Computed values

[LDA+U] monoclinic Fe2MoO6 in Cc: turn angle per unit length of the magnetic spiral by the generalized Bloch theorem (GBT) = 265 ° per nm
[LDA+U] monoclinic Sr6ZrTi3Tc2O18 in C2/m: turn angle per unit length of the magnetic spiral by the generalized Bloch theorem (GBT) = 182 ° per nm